We ran RPBE-D3//r²SCAN+rVV10 on the PCl3 adsorption complex on Si0.5Ge0.5(100)-(2x1) at an hydrogen coverage of one atom per dimer atom (intact molecule, surface coverage 0.82 nm^-2) (remark: not checked against measurements; one random arrangement of the alloy) and found that its adsorption energy (negative if bound) is -0.32 eV.
We ran HSE06-D3//r²SCAN+rVV10 on HfCp(NMe2)3 adsorbed on bare Ge(100), with buckled dimers (p(2×2)) (coverage 0.78 per nm², intact) (remark: the same calculation in r2SCAN+rVV10 missed its lab check; partly dissociated, with a bond stretched by over 18%) and found that its adsorption energy (negative if bound) is -2.09 eV.
We ran r²SCAN+rVV10 on MeSH adsorbed on Si(100)-(2×1), with one OH and one H on each dimer, and every OH on the same side of the row (coverage 0.85 per nm², intact) (remark: not checked against measurements) and found that its adsorption energy (negative if bound) is -0.51 eV.
When RuCp2 adsorbed on amorphous HfO2 with 6.7 OH per nm² (intact molecule, surface coverage 0.84 nm^-2) is calculated with RPBE-D3//r²SCAN+rVV10 (remark: not checked against measurements; one small patch, and a learned potential made the glass), the adsorption energy (negative if bound) is -1.10 eV.